Task: estimate the DFT-r2SCAN result for LaPtP (space group P6_3/mmc).
Answer: imaginary part of the interband dielectric function at 3 eV 10 and imaginary part of the interband dielectric function at 5 eV 6.9

Task: estimate the DFT-r2SCAN result for La2ZnAl7 (space group P-4m2).
Answer: imaginary part of the interband dielectric function at 3 eV 19 and imaginary part of the interband dielectric function at 5 eV 7.1

Q: What does DFT-r2SCAN give for Mg4Ga5Sn (space group P4/mmm)?
A: The imaginary part of the interband dielectric function at 3 eV is 7.8 and the imaginary part of the interband dielectric function at 5 eV is 1.7.

Task: estimate the DFT-r2SCAN result for Sr3MgAl8 (space group R3m).
Answer: imaginary part of the interband dielectric function at 0.5 eV 86, imaginary part of the interband dielectric function at 0.75 eV 53, imaginary part of the interband dielectric function at 1 eV 38, imaginary part of the interband dielectric function at 1.25 eV 30, imaginary part of the interband dielectric function at 1.5 eV 24 and imaginary part of the interband dielectric function at 2 eV 19

Q: What does DFT-r2SCAN give for ZrNbAu2Ge4 (space group P4mm)?
A: The imaginary part of the interband dielectric function at 3 eV is 18 and the imaginary part of the interband dielectric function at 5 eV is 12.

Task: estimate the r²SCAN+rVV10 result for Ca7Bi3O2 (space group Cmmm).
Answer: imaginary part of the interband dielectric function at 0.5 eV 15, imaginary part of the interband dielectric function at 0.75 eV 11, imaginary part of the interband dielectric function at 1 eV 6.3, imaginary part of the interband dielectric function at 1.25 eV 2.2, imaginary part of the interband dielectric function at 1.5 eV 1.2 and imaginary part of the interband dielectric function at 2 eV 3.7

Task: estimate the DFT-r2SCAN result for Au4ZnSn (space group P2/m).
Answer: imaginary part of the interband dielectric function at 3 eV 8.8 and imaginary part of the interband dielectric function at 5 eV 4.7

Q: What does DFT-r2SCAN give for La3Cu2Sn4 (space group C2/m)?
A: The imaginary part of the interband dielectric function at 3 eV is 15 and the imaginary part of the interband dielectric function at 5 eV is 9.2.